{"formula": "amorphous phase of In-Ga-Zn-O with 4:1:1 cation stoichiometry", "case": "O atom (of those within 4 Å) whose 1s level changes most at an O vacancy (charge 0)", "xc": "LAK with a full core hole on r2SCAN geometries", "remark": "such values missed their lab check; a learned potential made the glass; some sites may ionize in a larger cell; some sites aren't minima in HSE06; some sites include a lasting rearrangement of the glass", "SD (1σ) of the shift in O K-edge XANES centroid energy over 25 sites [eV]": 0.18, "shift of the intensity-weighted mean energy of the oxygen K-edge absorption from the same atom's defect-free value, averaged across the 4 sites where the absorber is bound to 2 In and 1 Ga [eV]": -0.19, "shift of the intensity-weighted mean energy of the oxygen K-edge absorption from the same atom's defect-free value, averaged across the 3 sites where the absorber is bound to 2 In and 1 Zn [eV]": 0.03, "shift of the O K-edge absorption centroid relative to the same atom without the defect, mean over the 3 sites bonded to 3 In [eV]": -0.15, "shift of the intensity-weighted mean energy of the oxygen K-edge absorption from the same atom's defect-free value, averaged across the 3 sites where the absorber is bound to 3 In and 1 Zn [eV]": 0.01, "shift of the O K-edge absorption centroid relative to the same atom without the defect, mean over the 6 sites bonded to 4 In [eV]": -0.20}